Simulation summary

1:2 ordered perovskite Ba₃MgTa₂O₉ / evGW0@r2SCAN / theoretical Eg^dir: 5.603 eV
ordered In₀.₅Al₀.₅Sb (P4̄m2, No. 115), external pressure of 2 GPa / HSE06 / theoretical Eg^dir: 1.473 eV
HfPtSi (F-43m), -2% uniaxial strain along [001] / r2SCAN / theoretical Eg^dir: 2.413 eV
RbLaAu₂Br₆ (R3, No. 146) / HSE06 / theoretical Eg^dir: 1.223 eV
Ge3Se4O2 (P1), -1.2% biaxial strain in the (010) plane / HSE06 / theoretical Eg^dir: 2.484 eV
AgCuGa₂O₄ (P6̄m2, No. 187), external pressure of 3 GPa / RS-DDH / theoretical Eg^dir: 3.364 eV
LaPbSbO₆ (P312, No. 149), (112̄0) biaxial strain, ε = -1% / SCAN / theoretical Eg^dir: 2.666 eV
ordered MgSe₀.₄Te₀.₆ (I4̄m2, No. 119), uniaxial [001] strain of -0.8% / HSE06 / theoretical Eg^dir: 3.070 eV
ordered Ca₀.₅Sr₂.₅As₂ (P3̄m1, No. 164) / HSEsol / theoretical Eg^dir: 1.312 eV
alpha-GeTe (R3m, No. 160), [112̄0], [11̄00] shear strain component = +3.6% / rSCAN / theoretical Eg^dir: 0.871 eV
Cs₂CdS₂ (Ibam, No. 72), +1.6% (010) biaxial strain, out-of-plane dimension fixed / HSE06 / theoretical Eg^dir: 3.190 eV
ilmenite MgTiO₃, +3% (112̄0) biaxial strain, out-of-plane dimension fixed / r2SCAN / theoretical Eg^dir: 3.901 eV [lab value: unstrained MgTiO3 (R-3): band gap = 3.7 eV (298 K)]
ordered Si₀.₅Ge₀.₅ (P6₃mc, No. 186) / GLLB-SC / theoretical Eg^dir: 1.147 eV
ZrGeO₄ (Cmmm, No. 65), (010) biaxial strain, ε = -0.75% / revM11 / theoretical Eg^dir: 8.992 eV
NaN₃ (C2/m, No. 12) / HSE06 / theoretical Eg^dir: 5.832 eV
layered LiCoO₂ (R3̄m, No. 166), uniaxial [11̄00] strain of +2.4% / r2SCAN+rVV10 / theoretical Eg^dir: 1.902 eV